DFT-r2SCAN gives a (100)-oriented surface of tetragonal Zr2AgAl2 intermetallic (P4/mbm, No. 127) (16.6 Å thick film) a density of electronic states g(E) within roughly 0.2 eV on either side of the Fermi level of 0.507 states/eV per atom. MVS predicts that a (100)-oriented orthorhombic tantalum nickel silicide TaNiSi surface (Pnma, No. 62) (9.2 Å thick film) has a density of electronic states g(E) within roughly 0.2 eV on either side of the Fermi level of 0.837 states/eV per atom. r²SCAN+rVV10 predicts that a (010)-oriented monoclinic La6NO5 surface (C2/m, No. 12) (5.4 Å thick film) has a density of electronic states g(E) within roughly 0.2 eV on either side of the Fermi level of 0.777 states/eV per atom. DFT-PBEsol predicts that a (110)-oriented surface of tetragonal Zr3Mn2Au intermetallic (P4/mmm, No. 123) (8.9 Å thick film) has a density of electronic states g(E) within roughly 0.2 eV on either side of the Fermi level of 1.107 states/eV per atom, a spin polarization near EF of -39.28 % and a maximum site-projected spin moment of 2.053 μ_B. DFT-PBEsol predicts that hexagonal zirconium nickel silicide ZrNiSi (P6_3mc, No. 186) has a density of electronic states g(E) within roughly 0.2 eV on either side of the Fermi level of 0.262 states/eV per atom, a Voigt–Reuss–Hill shear modulus of 97.83 GPa, a Young's modulus (Voigt–Reuss–Hill average) of 245.8 GPa, an elastic stiffness constant C11 of 300.1 GPa, an elastic stiffness constant C12 of 109.8 GPa and an elastic stiffness constant C13 of 115.9 GPa. optPBE-vdW gives the (11-20) surface of Y2TeSe (P63/mmc) (10.2 Å film) a density of electronic states g(E) within roughly 0.2 eV on either side of the Fermi level of 0.682 states/eV per atom. DFT (LDA) predicts that a (001)-oriented orthorhombic tantalum niobium germanide TaNb2Ge6 surface (C222, No. 21) (20.2 Å thick film) has a density of electronic states g(E) within roughly 0.2 eV on either side of the Fermi level of 0.562 states/eV per atom. DFT-HSE06 predicts that a (100)-oriented surface of tetragonal LaRhPdGa2 intermetallic (P4/nmm, No. 129) (4.3 Å thick film) has a density of electronic states g(E) within roughly 0.2 eV on either side of the Fermi level of 0.306 states/eV per atom. HISS gives tetragonal Sc3Ru2Al intermetallic (P4/mmm, No. 123) a density of electronic states g(E) within roughly 0.2 eV on either side of the Fermi level of 0.360 states/eV per atom. DFT-PBEsol predicts that a (001)-oriented surface of monoclinic CoPd2 intermetallic (C2/m, No. 12) (11.9 Å thick film) has a density of electronic states g(E) within roughly 0.2 eV on either side of the Fermi level of 1.014 states/eV per atom, a spin polarization near EF of -71.02 % and a maximum site-projected spin moment of 2.065 μ_B. DFT-r2SCAN predicts that a (10-10)-oriented surface of hexagonal Y3CoAl3Sn2 intermetallic (P-62m, No. 189) (18.6 Å thick film) has a density of electronic states g(E) within roughly 0.2 eV on either side of the Fermi level of 0.381 states/eV per atom. vdW-DF3-opt2 predicts that the (100) surface of LaTiPt2Zn (I-4m2) (8.1 Å film) has a density of electronic states g(E) within roughly 0.2 eV on either side of the Fermi level of 1.125 states/eV per atom. DFT-HSE06 gives a (001)-oriented tetragonal yttrium nickel arsenide YNi4As2 surface (P4_2/mnm, No. 136) (3.7 Å thick film) a density of electronic states g(E) within roughly 0.2 eV on either side of the Fermi level of 0.439 states/eV per atom. DFT (LDA) predicts that a (110)-oriented surface of monoclinic CaMgAuIn intermetallic (C2/m, No. 12) (8.2 Å thick film) has a density of electronic states g(E) within roughly 0.2 eV on either side of the Fermi level of 0.664 states/eV per atom. DFT-HSE06 predicts that a (110)-oriented surface of tetragonal Ta8Sn intermetallic (I4/mmm, No. 139) (6.9 Å thick film) has a density of electronic states g(E) within roughly 0.2 eV on either side of the Fermi level of 0.995 states/eV per atom. DFT-PBEsol gives a (010)-oriented surface of orthorhombic SrPd2Al intermetallic (Pmmn, No. 59) (6.9 Å thick film) (remark: doubtful) a density of electronic states g(E) within roughly 0.2 eV on either side of the Fermi level of 0.365 states/eV per atom. AM05 gives a (11-20)-oriented surface of trigonal Co2AuCu3Sn6 intermetallic (P312, No. 149) (3.5 Å thick film) a density of electronic states g(E) within roughly 0.2 eV on either side of the Fermi level of 0.893 states/eV per atom. DFT-PBEsol predicts that orthorhombic palladium iridium telluride PdIrTe3 (Cmc2_1, No. 36) has a density of electronic states g(E) within roughly 0.2 eV on either side of the Fermi level of 0.572 states/eV per atom. DFT (LDA) gives a (10-10)-oriented Ni3Sn-type InTi3 surface (5.1 Å thick film) a density of electronic states g(E) within roughly 0.2 eV on either side of the Fermi level of 1.292 states/eV per atom. OFR2 gives trigonal strontium aluminum hydride SrAl2H2 (P-3m1, No. 164) a density of electronic states g(E) within roughly 0.2 eV on either side of the Fermi level of 0.047 states/eV per atom. DFT-PBEsol predicts that monoclinic Au6In2Sn intermetallic (C2/m, No. 12) has a density of electronic states g(E) within roughly 0.2 eV on either side of the Fermi level of 0.310 states/eV per atom. optB88-vdW gives TiNbMo (P3m1) a density of electronic states g(E) within roughly 0.2 eV on either side of the Fermi level of 1.241 states/eV per atom and a mean carrier speed at the Fermi energy of 3.202 10⁵ m/s. DFT-PBEsol predicts that trigonal magnesium palladium antimonide Mg2Pd3Sb (P-3m1, No. 164) has a density of electronic states g(E) within roughly 0.2 eV on either side of the Fermi level of 0.359 states/eV per atom, a Voigt–Reuss–Hill shear modulus of 35.71 GPa, a Young's modulus (Voigt–Reuss–Hill average) of 97.16 GPa, an elastic stiffness constant C11 of 182.4 GPa, an elastic stiffness constant C12 of 84.88 GPa and an elastic stiffness constant C13 of 76.82 GPa. r²SCAN+D3(BJ) gives monoclinic tantalum tin sulfide TaSn2S6 (C2/m, No. 12) a density of electronic states g(E) within roughly 0.2 eV on either side of the Fermi level of 0.176 states/eV per atom. r²SCAN+SOC predicts that a (110)-oriented surface of cubic ScAuAgGa intermetallic (F-43m, No. 216) (9.2 Å thick film) has a density of electronic states g(E) within roughly 0.2 eV on either side of the Fermi level of 0.465 states/eV per atom. WC predicts that a (11-20)-cut slab of MgZnIn intermetallic (thickness: approx. 9 Å) (remark: doubtful) has a density of electronic states g(E) within roughly 0.2 eV on either side of the Fermi level of 0.483 states/eV per atom. MGGAC gives a 2D slab of trigonal CuAs2Se (P3m1, No. 156) (1 monolayer) a density of electronic states g(E) within roughly 0.2 eV on either side of the Fermi level of 0.463 states/eV per atom. MS-PBEl predicts that a (110)-oriented surface of monoclinic Sr3Rh4Zn2 intermetallic (C2/m, No. 12) (8.0 Å thick film) has a density of electronic states g(E) within roughly 0.2 eV on either side of the Fermi level of 0.805 states/eV per atom. TM gives cubic VMnRuCo intermetallic (F-43m, No. 216) a density of electronic states g(E) within roughly 0.2 eV on either side of the Fermi level of 0.531 states/eV per atom, a mean carrier speed at the Fermi energy of 2.551 10⁵ m/s, a spin polarization near EF of 47.26 % and a maximum site-projected spin moment of 3.288 μ_B. DFT-PBEsol predicts that a (101)-oriented surface of tetragonal Sc2RuZn2 intermetallic (I4/mmm, No. 139) (9.4 Å thick film) (remark: doubtful) has a density of electronic states g(E) within roughly 0.2 eV on either side of the Fermi level of 0.402 states/eV per atom. optB88-vdW predicts that tetragonal Sc5Sb4S (I4/mmm, No. 139) has a density of electronic states g(E) within roughly 0.2 eV on either side of the Fermi level of 0.287 states/eV per atom. DFT (LDA) predicts that tetragonal calcium rhodium silicide CaRhSi (P4/nmm, No. 129) has a density of electronic states g(E) within roughly 0.2 eV on either side of the Fermi level of 0.498 states/eV per atom.